Calculated properties

formula & symmetry & case & functional & remark & result \\
\hline
layer of (100)-oriented o-Hf$_{0.5}$Zr$_{0.5}$O$_2$ with an amorphous SiO$_2$ underlayer & - & Zr atom (bonded to 7 O at 1.97 to 2.67 Å; 2.6 Å from the defect's centre; 1.2 Å into the orthorhombic Hf0.5Zr0.5O2 from the interface) at interstitial H (charge +1; 0.4 Å into the orthorhombic Hf0.5Zr0.5O2 from the interface) in a stack & HSE06 ΔSCF & atoms' shifts narrowly missed their lab check; one small model of the interface; the alloy is an ordered stand-in & core-level Zr 3d binding-energy shift (relative to the same atom without the defect) 0.46 eV \\
ordered Hf$_{0.5}$Zr$_{0.5}$O$_2$ & Pc & (V$_{\mathrm{O}}$–V$_{\mathrm{Hf}}$) defect complex, polar orthorhombic phase, Hf and Zr in alternate (001) planes, charge -2, on the O site with 2 Hf at 2.04 to 2.13 Å and 1 Zr at 2.17 Å, atom: Zr with 6 O at 2.00 to 2.19 Å, 2.3 Å from the defect & r2SCAN ΔSCF & such values missed their lab check, which had only other elements & core-level Zr 3d binding-energy shift (relative to the perfect crystal) -0.14 eV; initial-state part of the Zr 3d shift (relative to the perfect crystal) -0.12 eV; final-state (screening) part of the Zr 3d shift (relative to the perfect crystal) -0.02 eV \\
monoclinic zirconium dioxide & - & (V$_{\mathrm{O}}$–Ga$_{\mathrm{Zr}}$) defect complex, charge +1, on the O site with 3 Zr at 2.05 to 2.16 Å, atom: Zr with 6 O at 2.04 to 2.24 Å, 2.2 Å from the defect & HSE06 ΔSCF on r2SCAN geometries & such values missed their lab check, which had only other elements & core-level Zr 3d binding-energy shift (relative to the perfect crystal) 0.39 eV \\
amorphous ZrO$_2$/amorphous SiO$_2$ heterostructure & - & Zr atom (bonded to 6 O at 1.97 to 2.38 Å; 2.8 Å into the amorphous ZrO2 from the interface) in a stack & PBEsol ΔSCF on HSE06 geometries & atoms' shifts narrowly missed their lab check; one small model of the interface & core-level Zr 3d binding-energy shift (relative to the mean line inside the amorphous ZrO2) 0.18 eV; initial-state part of the Zr 3d shift (relative to the mean line inside the amorphous ZrO2) 0.15 eV; final-state (screening) part of the Zr 3d shift (relative to the mean line inside the amorphous ZrO2) 0.03 eV \\
alpha-quartz silica & - & (H$_{\mathrm{i}}$–Zr$_{\mathrm{Si}}$) defect complex, charge -1, atom: Zr with 1 H at 1.92 Å and 4 O at 1.96 to 2.00 Å, part of the defect & PBEsol ΔSCF on r2SCAN geometries & such values missed their lab check, which had only other elements & core-level Zr 3d binding-energy shift (relative to Zr on Si's site at charge 0) -1.71 eV \\
amorphous ZrO$_2$/amorphous Al$_2$O$_3$ heterostructure & - & Zr atom (bonded to 6 O at 1.98 to 2.23 Å; 2.8 Å from the defect's centre; 1.1 Å into the amorphous ZrO2 from the interface) at interstitial H (charge +1; at the interface) in a stack & r2SCAN ΔSCF on HSE06 geometries & atoms' shifts narrowly missed their lab check; one small model of the interface & core-level Zr 3d binding-energy shift (relative to the mean line inside the amorphous ZrO2 without the defect) 0.51 eV \\
sandwich of non-crystalline ZrO$_2$ between TiN(001) slabs (oxygen content raised by 5.2 atoms per nm²) & - & Zr atom (bonded to 6 O at 1.91 to 2.21 Å; 3.2 Å into the amorphous ZrO2 from the electrode's outer plane) in a stack & r2SCAN ΔSCF & atoms' shifts narrowly missed their lab check; one small model of the interface; the shift's zero is unsure by a few tenths of an eV & core-level Zr 3d binding-energy shift (relative to the mean line 3 to 5.5 Å from the metal in the amorphous ZrO2) -0.50 eV \\